DFT results

At the r²SCAN+rVV10 level, a vacuum-separated Hf0.5Zr0.5O2 (110) slab containing 6 cation planes and constructed from the tetragonal structure (space group P42/nmc) (Miller indices referred to a 3.6 × 3.6 × 5.2 Å cell, alternating Hf and Zr planes, 1 HF adsorbed per 26 Å² cell on each surface) (remark: not checked against measurements; it may have no barrier to the lower form; only metastable) shows a change from the bulk in the spacing between cation layers 1 and 2 (counted from the surface, mean of both faces) of 2.8 %, a change from the bulk in the spacing between cation layers 2 and 3 (counted from the surface, mean of both faces) of -0.3 % and a change from the bulk in the spacing between cation layers 3 and 4 (counted from the surface, mean of both faces) of 0.5 %.
At the r²SCAN+rVV10 level, a free-standing (111) slab of monoclinic (P21/c) HfO2 with 5 cation layers (with 2 NH in place of 2 O per face in a 49 Å² surface unit cell) (remark: not checked against measurements) shows a change from the bulk in the spacing between cation layers 1 and 2 (counted from the surface, mean of both faces) of -1.5 % and a change from the bulk in the spacing between cation layers 2 and 3 (counted from the surface, mean of both faces) of 0.1 %.